RbInSn2Te6 (P-31m) was studied in r2SCAN+rVV10, where its volume equals 39.9 Å³/atom.